Computed values

* Al4BaMg8 (I4/mmm), Au_Mg (10-fold site), 1 in 32: MS-PBEl (remark: doubtful: it includes the strain energy of another functional's geometry) substitution energy -1.40 eV
* Al4AsN2P (P3m1), Se_As, 1 in 4: DFT (LDA) (remark: doubtful: it includes the strain energy of another functional's geometry) substitution energy -0.24 eV
* Pd3As (P1), P substituting for As, 1 in 8: DFT-r2SCAN substitution energy -0.38 eV
* CuS3ScSn (P21/m), Cd_Cu, 1 in 6: DFT-r2SCAN substitution energy 1.34 eV
* Ca2IrPd3Sn4 (P-4m2), Pb substituting for Sn (site 1 of 3), 1 in 16: DFT-PBEsol substitution energy 0.72 eV
* AgAuAl2O4 (P-6m2), Ge substituting for Al, 1 in 8: DFT-HSE06 substitution energy 5.10 eV
* As2BaO8Zr (C2/m), Sr_Ba, 1 in 4: DFT-r2SCAN substitution energy 0.30 eV
* tetragonal FeSi2, Re_Si, 1 in 16: MACE-MPA-0 (machine-learned potential) substitution energy 1.39 eV
* GaMn (R-3m), Cr_Mn (site 1 of 3), 1 in 13: SevenNet-0 (machine-learned potential) substitution energy -0.19 eV
* pyrochlore Lu2O7Ru2, Pb_Ru, 1 in 8: r2SCAN+rVV10 substitution energy 0.92 eV
* 1T-S2Ti, Zn_Ti, 1 in 9: DFT-r2SCAN (remark: doubtful: it includes the strain energy of another functional's geometry) substitution energy 4.96 eV
* MgScPt4Si2 (Amm2), Au substituting for Pt (site 2 of 2), 1 in 12: DFT-r2SCAN substitution energy 1.02 eV
* Ge2Si5Sn (Pmm2), C_Ge (site 2 of 2), 1 in 8: MACE-MPA-0 (machine-learned potential) substitution energy 1.66 eV
* As2In7P2Sb3 (Cm), C_As (site 2 of 2), 1 in 6: r2SCAN+SOC (remark: doubtful: it includes the strain energy of another functional's geometry) substitution energy 3.46 eV
* Al8Mn5 (R3m), Ni_Al (next to 8 Al and 4 Mn), 1 in 16: PET-OMat-S (machine-learned potential) substitution energy -0.48 eV
* CdHg3Zn2S6 (P3m1), B substituting for Zn (site 2 of 2), 1 in 6: WC (remark: doubtful: it includes the strain energy of another functional's geometry) substitution energy 2.66 eV